DFT results

Compound & Symmetry & Case & Method & Remark & Defect formation energy [eV] \\
\hline
GaAl$_{2}$As$_{3}$ & Cmc2$_{1}$ & point defect $\mathrm{V_{As}}^{0}$ (next to 3 Al and 1 Ga), relative to the pure elements, supercell of 72 atoms & BEEF-vdW & doubtful: it includes the strain energy of another functional's geometry & 3.4 \\